{"compound": "triclinic MgCrO4·5H2O", "space_group": "P-1, triclinic", "method": "r²SCAN+rVV10", "energy of formation [eV/atom]": -1.43}
{"compound": "tetragonal YSc5Ni4 intermetallic", "space_group": "P4/mmm, tetragonal", "method": "r²SCAN", "mean Bader charge (Y) [e]": 0.02, "mean Bader charge (Sc) [e]": 1.31, "mean Bader charge (Ni) [e]": -1.64}
{"compound": "K2Pd3Te4", "space_group": "Fmmm", "method": "r²SCAN+rVV10", "nearest neighbours (Pd–Te) [Å]": 2.63, "nearest neighbours (K–Te) [Å]": 3.68}
{"compound": "ZrPd2Zn2", "space_group": "C2/m", "method": "r²SCAN", "reflectance (450 nm) [%]": 50, "reflectance (550 nm) [%]": 56, "reflectance (633 nm) [%]": 57, "reflectance (650 nm) [%]": 57}
{"compound": "BaY2Si6", "space_group": "P6/mmm", "method": "r²SCAN", "energy of formation [eV/atom]": -0.42}
{"compound": "YbZn2Sb2", "space_group": "P-3m1", "method": "r²SCAN+rVV10", "mean interband ε2 from 800 to 2500 nm": 7.7}
{"compound": "orthorhombic lanthanum carbide (La2C)", "space_group": "Cmce, orthorhombic", "method": "r²SCAN+rVV10", "remark": "elastically unstable", "elastic constant (C44) [GPa]": 0.0, "elastic constant (C55) [GPa]": -0.7, "elastic constant (C66) [GPa]": 27.7}
{"compound": "monoclinic SrPb2GeTe4", "space_group": "P2/m, monoclinic", "method": "r²SCAN+rVV10", "volume [Å³/atom]": 33.1}